thermal ALD of Co on Co(0001) with an Co(iPr-amd)2 half-cycle followed by an O₂ half-cycle, doses: 10 Pa for 2 s then 100 Pa for 10 s, with 5 s purges, iPr-amd: N,N'-diisopropylacetamidinate
functional: a mean-field microkinetic model on optB88-vdW//rev-vdW-DF2 (worse than guessing on published processes)
remark: this model missed its lab check; the growth of metal is probably false, as such processes give oxides; the precursor already loosens a ligand as it lands; the model has no sink for the precursor's carbon, so any that stays limits growth; saturation is unsure, as dense layers rebuild the surface; self-limited growth
net Co growth per cycle (400 °C): 1.6 atoms/nm²

thermal ALD of CoSi2 on Co/Si-terminated CoSi2(110) from CoCp(CO)2, then Si2H6, doses: 10 Pa for 2 s then 100 Pa for 10 s, with 5 s purges
functional: a mean-field microkinetic model on RPBE//rev-vdW-DF2 (worse than guessing on published processes)
remark: this model missed its lab check; the precursor already loosens a ligand as it lands; the model has no sink for the precursor's carbon, so any that stays limits growth; no growth of CoSi2, with solid C favoured; that may be false, as this functional puts deposition too far uphill; not yet steady
net Co growth per cycle (100 °C): 0.0082 atoms/nm²
net Si growth per cycle (100 °C): 0.016 atoms/nm²